Calculated properties

Task: estimate the r²SCAN result for a 180° ferroelectric domain wall lying in the (10-10) plane of wurtzite AgI (zigzag-oriented inversion boundary, IDB* structure) (remark: not checked against measurements; the functionals may have ended in unlike forms of the wall).
Answer: σDW 11.2 mJ/m²